DFT results

DFT (PBEsol) gives a single W adatom on Ta-substituted Cu(111) (Ta in 1/4 of the top layer) (remark: the same calculation in r2SCAN+rVV10 missed its lab check on metal adatoms; the adatom is metastable, as it's lower once it enters or rearranges the surface; the adatom is partly embedded, or the surface buckles under it; the added element's arrangement is assumed) an atomic adsorption energy with respect to the isolated atom (negative means binding) of -5.574 eV.